DFT results

With PBEsol, we obtain for triclinic ordered V₂Al₂.₅Ga₀.₅ in P-1, no. 2 a cell volume per atom of 14.3 Å³ per atom.
With MACE-MPA-0 (machine-learned potential), we obtain for titanium-site aluminum in tetragonal TiSnS₄ in I-4, no. 82 (1 of 5 replaced) a ΔE_sub of 1.07 eV.
With PET-OMat-S (machine-learned potential), we obtain for a monoclinic TiTa₂Se₄(010) slab in C2/m, no. 12 (8.5 Å thin film) a surface energy σ of 0.94 J/m^2.
Calculations on scandium-site titanium in orthorhombic Sc₂In₂GaN₅ in Immm, no. 71 (1 of 6 replaced) with SCAN0 (remark: doubtful) yield a computed widest gap in the density of states around EF of 1.667 eV.
With HSE12s, we obtain for Mn substituting for Al in monoclinic AlNbO4 in C2/m (1 in 6) a computed widest gap in the density of states around EF of 4.143 eV, a computed energy separation between the highest filled and lowest empty states of 4.143 eV, a total magnetization of the cell of 4 μ_B and a largest local magnetic moment (spin contribution) of 3.514 μ_B.
Calculations on a neutral O interstitial in Bi2InO4F in C2/m (24-atom cell) with HSE06 yield a maximum host-atom displacement of 0.417 Å.
Calculations on a substitutional chromium dopant in cubic Cu in Fm-3m, no. 225 (1 of 27 replaced) with r²SCAN (remark: doubtful) yield a spin polarization near the Fermi level of -4.15 %.
Calculations on tetragonal ScVFe₂ in P4/mmm, no. 123 with vdW-DF3-opt2 yield a frequency of the lowest Γ-point optical mode (negative values denote imaginary frequencies) of 127.0 cm-1.